Crystal; Symmetry; Method; Hole mass (harmonic mean over directions) [m_e]
Al3In3S2Se4; Cm, No. 8; PBE+D3(BJ); 0.369